1. cubic BaLaAl2O6 [Fm-3m, no. 225], Sc_La, substituted fraction x = 1/4: optB86b-vdW (remark: doubtful: it includes the strain energy of another functional's geometry) substitution energy E_sub 2.2 eV
2. MAX-phase V2GaC, S_C, substituted fraction x = 1/8: DFT-PBEsol substitution energy E_sub 1.3 eV
3. hexagonal Ti6CSb2 [P-62m, no. 189], Si_C, substituted fraction x = 1/6: DFT-r2SCAN substitution energy E_sub -1.2 eV
4. monoclinic Ti8Al3 [C2/m, no. 12], Zn_Al (next to 12 Ti), substituted fraction x = 1/9: SevenNet-l3i5 (machine-learned potential) substitution energy E_sub 0.5 eV
5. monoclinic ordered MgIn0.5Al1.5O4 [C2/m, no. 12], Sc_Al (4-fold site), substituted fraction x = 1/6: DFT-r2SCAN substitution energy E_sub -0.8 eV
6. gittinsite (CaZrSi2O7), Ge_Si, substituted fraction x = 1/6: DFT-PBEsol substitution energy E_sub 3.6 eV
7. monoclinic ordered In0.625Al0.375N [Pm, no. 6], S_N (site 1 of 6), substituted fraction x = 1/16: DFT (LDA) (remark: doubtful: it includes the strain energy of another functional's geometry) substitution energy E_sub 1.5 eV
8. hexagonal MoTe2, Y_Mo, substituted fraction x = 1/8: DFT (LDA) (remark: doubtful: it includes the strain energy of another functional's geometry) substitution energy E_sub -0.2 eV
9. FrScSe2 [P63/mmc], Ra substituting for Fr, 1 in 8: BEEF-vdW (remark: doubtful: it includes the strain energy of another functional's geometry) substitution energy E_sub -0.2 eV
10. monoclinic CaCu2Sb2O4Se2 [C2/m, no. 12], Bi_Sb, substituted fraction x = 1/8: DFT-r2SCAN (remark: doubtful: it includes the strain energy of another functional's geometry) substitution energy E_sub 0.3 eV
11. Pt2Cu5Zn [Pbam], Mn substituting for Cu (site 3 of 3), 1 in 20: DFT-PBEsol substitution energy E_sub 0.1 eV
12. orthorhombic La2Ni3IrGe4 [Cmm2, no. 35], As_Ge (next to 2 Ir and 2 Ni), substituted fraction x = 1/12: optB88-vdW (remark: doubtful: it includes the strain energy of another functional's geometry) substitution energy E_sub -0.1 eV
13. tetragonal CoB [I4_1/amd, no. 141], Ni_Co, substituted fraction x = 1/16: DFT-r2SCAN (remark: doubtful: it includes the strain energy of another functional's geometry) substitution energy E_sub -0.2 eV
14. hexagonal AlB2 [P6/mmm, no. 191], Pd_Al, substituted fraction x = 1/24: DFT-r2SCAN (remark: doubtful) substitution energy E_sub 0.6 eV
15. tetragonal WFePd6 [P4/mmm, no. 123], Cu_Fe, substituted fraction x = 1/4: TM (remark: doubtful: it includes the strain energy of another functional's geometry) substitution energy E_sub -0.7 eV
16. orthorhombic SnSi3CGe3 [Pmm2, no. 25], N_C, substituted fraction x = 1/4: DFT-PBEsol substitution energy E_sub -1.7 eV
17. trigonal Mg2SiO4 [P-3m1, no. 164], As_Si, substituted fraction x = 1/6: DFT-PBEsol substitution energy E_sub 6.3 eV
18. monoclinic In4HgTe3 [P2/c, no. 13], As_Te (site 2 of 3), substituted fraction x = 1/12: DFT-r2SCAN substitution energy E_sub 0.6 eV
19. monoclinic V3SnO8 [P2, no. 3], Ta_V (site 2 of 3), substituted fraction x = 1/6: r2SCAN+D3(BJ) (remark: doubtful: it includes the strain energy of another functional's geometry) substitution energy E_sub -1.8 eV
20. trigonal ordered Mg0.25Zn0.75Se0.75Te0.25 [P3m1, no. 156], I_Te, substituted fraction x = 1/4: DFT-HSE06 (remark: doubtful: it includes the strain energy of another functional's geometry) substitution energy E_sub 1.5 eV
21. trigonal ZrPdSi [P31m, no. 157], Ga_Si (next to 6 Pd and 3 Zr), substituted fraction x = 1/9: DFT-HSE06 substitution energy E_sub 0.6 eV
22. TaNb3Mo [P-1], V substituting for Ta, 1 in 6: optB88-vdW (remark: doubtful: it includes the strain energy of another functional's geometry) substitution energy E_sub 0.2 eV
23. hexagonal Ca4OCl6 [P6_3mc, no. 186], F_O, substituted fraction x = 1/4: r2SCAN+D3(BJ) substitution energy E_sub 2.1 eV
24. YPt5Pd2 [Pbam], Li substituting for Pd, 1 in 8: DFT-PBEsol substitution energy E_sub -0.8 eV
25. MgHfPd2 [P63/mmc], Cu substituting for Pd, 1 in 16: r2SCAN+SOC (remark: doubtful: it includes the strain energy of another functional's geometry) substitution energy E_sub 1.1 eV
26. orthorhombic PuPt2Si2 [Cmme, no. 67], Sb_Si (4-fold site), substituted fraction x = 1/12: DFT (LDA) (remark: not the ground state; doubtful: it includes the strain energy of another functional's geometry) substitution energy E_sub 1.6 eV
27. hexagonal ordered Nb2In0.5Ga0.5B [P-6m2, no. 187], Ge_In, substituted fraction x = 1/4: DFT-PBEsol substitution energy E_sub -0.3 eV
28. hexagonal MgAu2Ga [P6_3/mmc, no. 194], In_Ga, substituted fraction x = 1/8: DFT-PBEsol substitution energy E_sub 0.3 eV
29. orthorhombic GeCu2O4 [Fddd, no. 70], W_Ge, substituted fraction x = 1/4: DFT-r2SCAN substitution energy E_sub -1.0 eV
30. UO2F2, H substituting for F in a sheet, 1 in 14: BEEF-vdW (remark: doubtful: it includes the strain energy of another functional's geometry) substitution energy E_sub 4.5 eV
31. rhombohedral MgZn2WO6 [R3, no. 146], Al_Zn (3-fold site), substituted fraction x = 1/8: optB86b-vdW (remark: doubtful: it includes the strain energy of another functional's geometry) substitution energy E_sub -2.8 eV
32. rhombohedral Mg3Y2Cu [R-3m, no. 166], Lu_Y, substituted fraction x = 1/8: PET-MAD-S 1.6 (machine-learned potential) substitution energy E_sub 0.1 eV